Computed values

Calculations on CuPSe₃ (P3̄1m, no. 162) (element: Cu) with PET-OMAD, harmonic, on a structure that the potential relaxed and DFT didn't yield a root-mean-square displacement of Cu along one axis at 298 K by a learned potential of 0.155 Å.